Calculated properties

r2SCAN-D4//ωB97X-D3(BJ) predicts that the gas-phase dissociative ionization e⁻ + Si(vinyl)F3 → Si(vinyl)F2 + F⁺ + 2 e⁻ (remark: not checked against measurements) has a thermochemical threshold energy at 0 K of 24.36 eV.

PBE0-D3(BJ)//ωB97X-D3(BJ) gives the gas-phase dissociative electron attachment e⁻ + Ta(NtBu)(OH)2 → Ta(OH)2 + NtBu⁻ (remark: not checked against measurements; a ground state's spin is unsure) a thermochemical threshold energy at 0 K of 5.53 eV.

ωB97M-V//ωB97X-D3(BJ) gives the gas-phase dissociative ionization e⁻ + SiS2 → SiS⁺ + S + 2 e⁻ (remark: not checked against measurements) a thermochemical threshold energy at 0 K of 13.59 eV.

B2GP-PLYP-D3(BJ)//ωB97X-D3(BJ) predicts that the gas-phase dissociative ionization e⁻ + SiPhF3 → SiF3 + Ph⁺ + 2 e⁻ (remark: not checked against measurements) has a thermochemical threshold energy at 0 K of 12.87 eV.

PBE0-D3(BJ)//ωB97X-D3(BJ) predicts that the gas-phase ion-pair formation e⁻ + BCl(NMe2) → BCl⁻ + NMe2⁺ + e⁻ (remark: not checked against measurements; a ground state's spin is unsure; the ion is taken intact, though it has a lower isomer) has a thermochemical threshold energy at 0 K of 12.46 eV.

CCSD(T)//ωB97X-D3(BJ) predicts that the capture of a free electron by vapor-phase CoCl(CO)₂ with dissociation to CoCl(CO)⁻ + CO (remark: not checked against measurements) has a thermochemical threshold energy at 0 K of -1.03 eV.

PBE0-D3(BJ)//ωB97X-D3(BJ) gives the gas-phase dissociative electron attachment e⁻ + WO2H2 → W(O)H2 + O⁻ (remark: not checked against measurements) a thermochemical threshold energy at 0 K of 5.93 eV.

B2GP-PLYP-D3(BJ)//ωB97X-D3(BJ) predicts that the gas-phase dissociative electron attachment e⁻ + Rh(thd) → Rh⁻ + thd (thd: 2,2,6,6-tetramethyl-3,5-heptanedionato) (remark: not checked against measurements; a ground state's spin is unsure; an atom's spin-orbit lowering may be too small) has a thermochemical threshold energy at 0 K of 2.44 eV.